Task: estimate the RPBE//rev-vdW-DF2 result for CH3C(O)2CHC(C)O on Mo(110) (remark: the same calculation in rev-vdW-DF2 missed its lab check).
Answer: formation energy w.r.t. CH4(g) + H2O(g) + H2(g) 5.63 eV

Q: What does DD-PBE0 give for the O-site F dopant in a-In2O3 (at an O site with original In–O bond lengths of 2.07, 2.08 and 2.14 Å, EF at the CBM, referenced to ½F2 and ½O2) (remark: a learned potential made the glass; not checked against measurements; one site in one model)?
A: The defect formation energy E^f[X^q] for q = +1 is -1.69 eV.

Task: estimate the RPBE//rev-vdW-DF2 result for Ti(N(CH3)2)2Cl adsorbed on Al-terminated γ-TiAl(110) (remark: the same calculation in rev-vdW-DF2 missed its lab check).
Answer: E_form (ref. Ti(s), CH4(g), NH3(g), HCl(g), H2(g)) 1.64 eV

Q: What does DFT-r2SCAN give for one F atom replacing one O atom in amorphous In-Zn oxide (In:Zn atomic ratio 5:1) (at an O site originally bonded to Zn at 2.04 Å, In at 2.27 Å, In at 2.32 Å, In at 2.43 Å, In at 2.53 Å, Fermi level at the conduction band minimum, against ½F2 and ½O2) (remark: a learned potential made the glass; not checked against measurements; one site in one model; in a larger cell the conduction band may take its electrons)?
A: The defect formation energy E^f[X^q] for q = -1 is 0.76 eV.

Q: What does r2SCAN+rVV10//rev-vdW-DF2 give for CH3CH adsorbed on Si-terminated Mo5Si3(110) (remark: the same calculation in rev-vdW-DF2 missed its lab check)?
A: The formation energy relative to CH4(g) and H2(g) is 1.27 eV.

Q: What does HISS give for N on O's site in amorphous InGaZnO4 (at an O site originally bonded to Ga at 1.86 Å, In at 2.17 Å, Zn at 2.18 Å, Zn at 2.19 Å, Fermi level at the conduction band minimum, against ½N2 and ½O2) (remark: a learned potential made the glass; not checked against measurements, and a related check on crystals missed; one site in one model)?
A: The defect formation energy E^f[X^q] for q = +1 is 5.42 eV and the defect formation energy E^f[X^q] for q = -1 is 3.56 eV.

Task: estimate the rev-vdW-DF2 result for CH2* on CoSi2(111) (Si-terminated) with 5.4 Cl per nm² pre-adsorbed (A = 1.12 nm²) (remark: this method missed its lab check on clean surfaces; the surface itself rearranges; the layer rearranges into a lower form than its reference).
Answer: formation energy relative to CH4(g) and H2(g) 0.71 eV and change in adsorption energy relative to the clean surface (positive = weaker binding) -0.08 eV

Q: What does optB88-vdW//rev-vdW-DF2 give for Rh(CH3)(CO)2 on Rh(111) (remark: the same calculation in rev-vdW-DF2 missed its lab check)?
A: The formation energy relative to Rh(s), CH4(g), H2O(g) and H2(g) is 2.84 eV.